Computed values

Task: estimate the PBEsol ΔSCF on r²SCAN+rVV10 geometries result for a surface Ru atom (bonded to H and 9 Ru, and to 2 C of the adsorbate; 0.1 Å above the adsorbate-free surface's top heavy atom) beside intact adsorbed 3-hexyne on clean Ru(0001) (surface coverage 0.99 nm⁻²) (remark: its lab check passed, but had no case like this).
Answer: Ru 3d5/2 BE (vs. EF, one-point calibration to experiment) 279.84 eV and Ru 3d5/2 binding energy shift relative to the substrate peak -0.16 eV